Calculated properties

[PBE] strontium titanate (space group R3m, #160): min. optical phonon freq. at Γ (imag. as negative) = 106.8 cm⁻¹, average electronic part of the relative permittivity = 5.897, long-wavelength index of refraction (isotropic average) = 2.428, linear birefringence (e-ray index minus o-ray index) = -0.062; vs experimental value: SrTiO3 (Pm-3m): electronic permittivity 6.1 (from refractive index squared), refractive index 2.41 (visible light); SrTiO3 (phase not stated): size of the birefringence 0.0024 (single crystal, fully 18O-substituted, approximate low-temperature maximum, under 1.40 kV/cm along [110], rotating analyzer)
[PBE] PbZnTe2 (lead zinc telluride), two-dimensional crystal, under an in-plane biaxial strain of +1%: min. optical phonon freq. at Γ (imag. as negative) = 17.35 cm⁻¹
[r2SCAN] Sc3InN4 (scandium indium nitride) (space group P4/mmm, #123): min. optical phonon freq. at Γ (imag. as negative) = 126.6 cm⁻¹
[AM05] MgI2, sheet: min. optical phonon freq. at Γ (imag. as negative) = 62.31 cm⁻¹
[r2SCAN] SSeSn2, two-dimensional crystal (remark: doubtful: it relaxed to a cell whose proportions differ from the given one's by over 8%): min. optical phonon freq. at Γ (imag. as negative) = 60.94 cm⁻¹
[PBEsol] hexagonal sodium antimonide (space group P63/mmc, #194): min. optical phonon freq. at Γ (imag. as negative) = 44.65 cm⁻¹
[PBE+D3(BJ)] SbScSe2Te (space group R3m): min. optical phonon freq. at Γ (imag. as negative) = 52.23 cm⁻¹
[MACE-MPA-0 (machine-learned potential)] Ga6SbBi5 (space group Pmm2): min. optical phonon freq. at Γ (imag. as negative) = 30.31 cm⁻¹
[PBE] CIn2Te (space group R3m, #160), -1% (0001) biaxial strain: min. optical phonon freq. at Γ (imag. as negative) = 55.59 cm⁻¹
[PBE] W2IrNi (space group Pmm2): min. optical phonon freq. at Γ (imag. as negative) = 89.15 cm⁻¹
[PBE+D3(BJ)] CdI2-type hafnium diselenide: min. optical phonon freq. at Γ (imag. as negative) = 97.93 cm⁻¹
[MACE-MPA-0 (machine-learned potential)] GeSi (space group P21/m, #11), -2% (001) biaxial strain: min. optical phonon freq. at Γ (imag. as negative) = 92.49 cm⁻¹